Cs2PbSnI6 (No. 83) was studied in SevenNet-l3i5 (machine-learned potential), where its volume equals 49.9 Å³/atom.
ordered Ta0.5Nb0.5Mo (No. 47) was studied in PET-OMat-S (machine-learned potential), where its volume equals 16.9 Å³/atom.
La4Ga2N5 (No. 12) was studied in PET-OMat-S (machine-learned potential), where its volume equals 18.0 Å³/atom.
Within GFN1-xTB (tight binding), Mo3WSe8 (Imm2) (+2.4% biaxial strain in the (010) plane) is found to have a volume of 20.6 Å³/atom.